DFT results

* amorphous indium gallium zinc oxide with an atomic ratio of In:Ga:Zn = 2:1:1, O atom (bonded to 1 In, 1 Ga and 1 Zn at 1.85 to 2.19 Å), quenched sample no. 3, free of defects: HSE06 on r²SCAN geometries (remark: such values missed their lab check; a learned potential made the glass) C_Q(¹⁷O) 3.65 MHz
* amorphous indium gallium oxide (3:1 In:Ga) with one O replaced by N, at an O site with original bond lengths of 1.93 and 1.93 Å (Ga–O) and 2.13 Å (In–O), E_F at the CBM, relative to ½N2 and ½O2: DD-PBE0 (remark: a learned potential made the glass; not checked against measurements, and a related check on crystals missed; one site in one model) defect formation energy E^f[X^q] for q = +1 4.93 eV, defect formation energy E^f[X^q] for q = -1 3.57 eV
* CH3C(O)CHC(CH2)O on Ru(10-11): optB88-vdW//rev-vdW-DF2 (remark: the same calculation in rev-vdW-DF2 missed its lab check) ΔE_f (vs. CH4(g), H2O(g), H2(g)) 3.03 eV
* the gas-phase dissociation AlMe2 → AlMe + CH3: B2GP-PLYP-D3(BJ)//ωB97X-D3(BJ) (remark: not checked against measurements) bond dissociation energy at 0 K 1.85 eV
* BAs in F-43m, no. 216, twinned slab bounded by two (111) twin boundaries three interplanar spacings apart, upper and lower faces combined: LDA on r²SCAN geometries electron potential-energy step across the fault, towards the cation face -0.056 eV
* freestanding (-101)-oriented monoclinic ZrO2 (P21/c) thin film with a thickness of 8 cation layers, clean surface: r²SCAN+rVV10 (remark: not checked against measurements) cation interlayer distance d_1,2, counted from the surface and averaged over the two sides of the slab 1.738 Å, cation interlayer distance d_2,3, counted from the surface and averaged over the two sides of the slab 1.867 Å, cation interlayer distance d_3,4, counted from the surface and averaged over the two sides of the slab 2.006 Å, cation interlayer distance d_4,5, counted from the surface and averaged over the two sides of the slab 1.911 Å
* surface reaction H2O* + Cl* ⟶ HCl* + OH* on the Al/Co-terminated CoAl(110) slab: RPBE//rev-vdW-DF2 (remark: not checked against measurements) reaction energy relative to isolated adsorbed species, without coadsorbate interactions 0.84 eV
* VSi2 in P6_222, no. 180, vanadium monovacancy: RPBE + transition-state theory with r²SCAN vibrations (remark: the same calculation in r2SCAN missed its lab check on diffusion in compounds; a lower path may exist; uses lower magnetic states in which it wasn't relaxed) log10 of the defect diffusivity in the basal plane in cm²/s at 300 °C -39.9
* TaSi2 in P6222, Mo on Ta's site at the stacking fault on (0001), with a shift of 1/6[2-1-10]: PBEsol on r²SCAN geometries (remark: not checked against measurements) ΔE_seg (site adjacent to the fault plane, nearest position, negative = segregation favored) 0.028 eV, segregation energy at the lowest-energy site near the fault (negative = bound) -0.049 eV
* clean (110) surface of molybdenum, reaction GaMe3 → GaMe2* + Me* (GaMe3 = trimethylgallium), 1.12 nm² periodic slab model: rev-vdW-DF2//r²SCAN+rVV10 (remark: not checked against measurements) reaction energy to the adsorbed products, relative to the separated reactants -2.57 eV
* ScPdSn in P-62c, no. 190, geometry optimized at the r²SCAN level: PBEsol G/A (ballistic) across (0001) 0.283 ×10¹⁵ S/m², G/A (ballistic) across (10-10) 0.119 ×10¹⁵ S/m², G/A (ballistic) across (11-20) 0.118 ×10¹⁵ S/m², G/A (ballistic) across (10-11) 0.214 ×10¹⁵ S/m²
* elementary step TiBr4* + H* ⟶ TiBr3* + HBr* on Al-terminated γ-phase TiAl(110): RPBE//rev-vdW-DF2 (remark: only an estimate, as no saddle converged) E_a relative to separately adsorbed reactants 1.78 eV
* amorphous Al2O3 with 7.2 OH per nm², reaction C4H10O3P* + H* → BuPO3H2 at a full inhibitor layer of butylphosphonic acid (bound by BuPO3H2 + OH* → PC4H10O3* + H2O; 5.4 per nm²), 1.11 nm² cell: transition-state theory on rev-vdW-DF2//r²SCAN+rVV10 (remark: r2SCAN+rVV10 missed its lab check on layers' densities and losses; a higher saddle may lie on the way; one patch of a glass that a learned potential made; other bonds change too; the loss may only thin the layer; the slab has a lower form) log10 of net reaction events per site per second at 150 °C, disregarding competing reactions 0.3, log10 of net reaction events per site per second at 250 °C, disregarding competing reactions 2.8, log10 of net reaction events per site per second at 350 °C, disregarding competing reactions 4.4, log10 of net reaction events per site per second at 450 °C, disregarding competing reactions 5.6
* the reaction BHN(C(CH3)(NCH(CH3)2))(CH(CH3)2)* → iPr-amd* + BH* on Cu(111), iPr-amd: N,N'-diisopropylacetamidinate: optB88-vdW//rev-vdW-DF2 (remark: the same calculation in rev-vdW-DF2 missed its lab check) activation energy from the adsorbed reactant 1.32 eV
* the Zr vacancy on Al/Zr-terminated L12 Zr3Al(100), top atoms shifted to the lowest form found in the cut's own cell: RPBE (remark: the same calculation in r2SCAN missed its lab check on pure metals' adatoms; uses lower magnetic states in which it wasn't relaxed) migration energy E_m 1.85 eV, sum of formation and migration energies for diffusion, stoichiometric composition at 300 °C 3.22 eV
* gas-phase EI fragmentation P(SH) + e⁻ → [SH]⁺ + P + 2e⁻: r²SCAN-D4//ωB97X-D3(BJ) (remark: not checked against measurements; a ground state's spin is unsure) E_th (thermochemical, 0 K) 13.22 eV
* bare a-HfO2, etch step *OH + *OH → *O + H2O(g) (H2O forming from OH and a neighbouring OH; once the site has reacted with 2 HF), in-plane supercell area: 1.19 nm2: HSE06-D3(BJ)//r²SCAN+rVV10 (remark: not checked against measurements; one patch of a glass that a learned potential made; the initial surface may have a lower form) overall reaction energy to the desorbed products 2.09 eV, reaction energy to the adsorbed products, before desorption 1.07 eV
* 3C-SiC, substitutional Al on the C site, defect density 1e20 cm-3, +1 charge state, 2 unpaired spins, electron-phonon scattering not included: r²SCAN + T-matrix and Boltzmann transport (remark: this method missed its lab check on dopants that give free carriers; leaves out scattering by the defect's spin or reorientation; may not be converged in the phonon mesh; rough, as its electronic state depends on the k-points) lattice thermal conductivity κ_L at room temperature in the mass-only approximation for defect scattering 431 W/m-K
* HfSiO4 in I4_1/amd, no. 141, Hf monovacancy, charge -1, spin 1/2, about C1 symmetry, nucleus: Hf with 8 O at 2.10 to 2.26 Å, 4.55 Å from the atom with the most spin: DD-PBE0 on HSE06 geometries (remark: this charge is never the stable one) Voronoi spin population of the atom 0.000 electrons
* thermal ALD of NiAl on Al/Ni-terminated NiAl(110) from Ni(acac)2, then Al(CH3)3, then H2, doses: 10 Pa for 2 s then 100 Pa for 10 s then 100 Pa for 10 s, with 5 s purges, acac: acetylacetonate: a mean-field microkinetic model on rev-vdW-DF2 (worse than guessing on published processes) (remark: this model missed its lab check; the model has no sink for the precursor's carbon, so any that stays limits growth; saturation is unsure, as dense layers rebuild the surface; no growth of NiAl, with solid Al2O3 favoured; that may be false, as this functional puts deposition too far uphill) net per-cycle Al growth at 200 °C 0.051 atoms/nm², net per-cycle Ni growth at 200 °C 0.088 atoms/nm², net per-cycle Al growth at 300 °C 0.23 atoms/nm², net per-cycle Ni growth at 300 °C 0.15 atoms/nm²
* amorphous indium gallium zinc oxide with an atomic ratio of In:Ga:Zn = 1:3:6, O atom (bonded to 2 Ga and 1 Zn; 3.32 Å from the defect) at an O vacancy (charge 0; the missing O was bonded to 1 In and 2 Zn; nearest metals Zn at 1.6 Å, Zn at 1.7 Å, In at 1.9 Å, Zn at 3.0 Å and Zn at 3.0 Å): r²SCAN (remark: not checked against measurements; a learned potential made the glass; with the core hole its sign may differ) ΔE_B(O 1s, initial state) with respect to the pristine-film O average 0.19 eV, initial-state oxygen 1s core-electron binding energy minus that of the same atom without the defect 0.02 eV
* aqueous conversion of [Zn(C8H4O4)(H2O)5] (octahedral, singlet, ligand bound by 1 carboxyl O) to [Zn(C8H4O4)(H2O)3] (trigonal bipyramidal, singlet, ligand bound by 2 carboxyl O), balanced by liquid water; ligand, in any protonation state: phthalate: LC-ωPBE-D3(BJ)/SMD//B3LYP-D4 with no outer waters (remark: not checked against measurements) change in standard Gibbs free energy at 25 °C -11.3 kJ mol⁻¹
* Hf(OEt)4 adsorbed on TiN(111), with a full layer of NH in the places of the next N, coverage 0.68 × 10¹⁴ cm⁻², molecular state: r²SCAN+rVV10 (remark: an idealized termination) Bader charge on the adsorbate (net, positive for electron loss) -0.12 e, adsorption-induced work function change 1.17 eV
* reactant-complex minimum on the gas-phase potential energy surface for the silylation MoBr4 + Si2H6 → Mo(SiH3)Br3 + SiH3Br, triplet state: ωB97X-D3(BJ) Si-Br internuclear distance for the bond formed in going from reactants to products 3.50 Å, silicon-bromine bond order from Mayer analysis for the bond that the reaction forms 0.03
* cubic TiC, substitutional Pt on the Ti site: r²SCAN (remark: not checked against measurements) V_rel 1.0 Å3, formation energy sensitivity to equibiaxial tensile strain in the (001) plane, ∂E_form/∂ε -24 meV/%, formation energy change per unit tensile strain under [100] uniaxial stress -10 meV/%
* Ti in P63/mmc, Cu migration by the vacancy mechanism, on Ti's site, paired with a vacancy of Ti: r²SCAN (remark: not checked against measurements) E_m in the (001) plane 0.96 eV, upper bound on the migration barrier for three-dimensional diffusion 1.16 eV, maximum saddle-point energy of the dopant-moving jumps, with the lowest dopant–vacancy pair as zero 0.96 eV, E_b(solute–vacancy), with E_b > 0 for attraction 0.13 eV
* Sc-substituted wurtzite GaN (50% cation-site substitution), film orientation (0001), -3% biaxial strain, Ga24Sc24N48 simulation cell, one quasi-random structure: LDA (remark: not checked against measurements) open-circuit LA velocity along c, v_L^D 7.05 km/s
* WCl5 adsorbed on hydroxylated hexagonal La2O3(0001), with 10.0 OH per nm², coverage 0.83 per nm², intact: r²SCAN+rVV10 (remark: not checked against measurements; one of several forms of this termination; the surface is metastable, as it has a lower form; a bond of the surface opens) electronic adsorption energy ΔE_ads, exothermic negative -4.64 eV
* an extra Ti atom in amorphous MoN, relaxed from the largest voids, mean over sites: r²SCAN (remark: a learned potential made the glass) q_Bader(Ti) at the energy minimum 1.78 e, volume enclosed by the zero-flux surfaces around Ti at its equilibrium site 8.2 Å3, magnetic moment on Ti at its relaxed site 0.0 μ_B, shortest Ti–X distance (X = any atom), relaxed geometry 1.99 Å
* cerium-doped ZrO2 in the polar Pca2_1 phase, Ce on 6.25% of cation sites, (001) layer under equibiaxial strain of -3%, one Zr30Ce2O64 special quasi-random cell, domain-wall-free switching with interchange of spacer and polar sublayers: r²SCAN+rVV10 volume per cation at the transition state 33.02 Å3, computed E_g (at the transition state) 2.63 eV
* gaseous NiCl2(NHMe2), name: dichloro(dimethylamine)nickel: ωB97M-V//ωB97X-D3(BJ) (remark: a ground state's spin is unsure; spin-contaminated) change in cation energy upon optimization from the neutral structure to loosely bound fragments -0.39 eV
* clean (110) surface of tungsten, tetraisopropoxohafnium adsorbed on a full inhibitor layer of (dimethylamino)trimethylsilane (bound by SiMe3(NMe2) → SiC5H14N* + ½ H2; 2.0 per nm²), 1.48 nm² periodic slab model: transition-state theory on rev-vdW-DF2//r²SCAN+rVV10 (remark: not checked against measurements; with estimated vibrations) log10 of the rate coefficient for molecular desorption in s⁻¹ at 150 °C 12.6